{"formula": "ZrTiAg", "sg": "I4mm", "case": "(100) surface, 9.3 Å film", "xc": "PET-OMat-S (machine-learned potential)", "specific surface energy [J/m2]": 1.6}
{"formula": "Ca₃PdGa₃Ge₂ (calcium palladium gallium germanide)", "sg": "P6̄2m, hexagonal", "case": "(101̄0) slab, d_slab = 17.9 Å", "xc": "MS-PBEl", "remark": "doubtful: it includes the strain energy of another functional's geometry", "specific surface energy [J/m2]": 0.9}
{"formula": "CuIrS2", "sg": "R-3m", "case": "(11-20) surface, 7.1 Å film", "xc": "PET-OMat-S (machine-learned potential)", "specific surface energy [J/m2]": 0.9}
{"formula": "Hf-Pd-Cu compound Hf₂PdCu₂", "sg": "P4/mbm, tetragonal", "case": "(100) slab, d_slab = 13.6 Å", "xc": "r²SCAN+D3(BJ)-ATM", "specific surface energy [J/m2]": 2.2}
{"formula": "BaSrCdPBi(100) surface", "sg": "Cmc2₁, orthorhombic", "case": "d_slab = 9.2 Å", "xc": "rMS-RPBEl", "remark": "doubtful: it includes the strain energy of another functional's geometry", "specific surface energy [J/m2]": 0.5}
{"formula": "FeCo3Pd3", "sg": "Imm2", "case": "(010) surface, 3.5 Å film", "xc": "DFT (r2SCAN)", "specific surface energy [J/m2]": 2.0}
{"formula": "Ru-Rh compound Ru₅Rh", "sg": "C2/m, monoclinic", "case": "(001) slab, d_slab = 8.5 Å", "xc": "PET-OMat-S (machine-learned potential)", "specific surface energy [J/m2]": 2.3}
{"formula": "TaMo5", "sg": "P-3m1", "case": "(11-20) surface, 4.5 Å film", "xc": "r²SCAN+SOC", "remark": "doubtful: it includes the strain energy of another functional's geometry", "specific surface energy [J/m2]": 3.0}
{"formula": "gallium tantalate(110) surface", "sg": "C2/m, monoclinic", "case": "d_slab = 7.2 Å", "xc": "hybrid DFT (HSE06)", "specific surface energy [J/m2]": 0.8}
{"formula": "nickel selenide(0001) surface", "sg": "P6₃/m, hexagonal", "case": "d_slab = 5.6 Å", "xc": "DFT (r2SCAN)", "specific surface energy [J/m2]": 0.5}
{"formula": "KNaGdTaO₅(100) surface", "sg": "P4/nmm, tetragonal", "case": "d_slab = 11.3 Å", "xc": "DFT (PBEsol)", "specific surface energy [J/m2]": 0.7}
{"formula": "Cr-Ir compound CrIr₃", "sg": "Pm3̄m, cubic", "case": "(311) slab, d_slab = 3.4 Å", "xc": "PET-OMat-S (machine-learned potential)", "specific surface energy [J/m2]": 2.9}
{"formula": "Co2GaGe", "sg": "Fm-3m", "case": "(110) surface, 8.1 Å film", "xc": "SevenNet-0 (machine-learned potential)", "specific surface energy [J/m2]": 0.9}
{"formula": "Co-Ag-Cu compound Co₃Ag₂Cu₂", "sg": "R3m, rhombohedral", "case": "(112̄0) slab, d_slab = 3.9 Å", "xc": "EAM (force field)", "specific surface energy [J/m2]": 1.6}
{"formula": "Nb-Au compound Nb₃Au", "sg": "P4/mmm, tetragonal", "case": "(110) slab, d_slab = 9.5 Å", "xc": "DFT (r2SCAN)", "specific surface energy [J/m2]": 2.0}
{"formula": "ScInZnSe₃ (scandium indium zinc selenide)", "sg": "Cmcm, orthorhombic", "case": "(110) slab, d_slab = 7.5 Å", "xc": "vdW-DF", "remark": "doubtful: it includes the strain energy of another functional's geometry", "specific surface energy [J/m2]": 0.5}